HSE run on ζ-Nb2O5, sodium-on-niobium substitution (Na_Nb) (remark: this charge state isn't settled) finished: shortest Na–O bond length, q = -1 = 2.14 Å, Na off-site displacement, q = -1 = 0.34 Å, shortest Na–O bond length, q = -4 = 2.14 Å, Na off-site displacement, q = -4 = 0.11 Å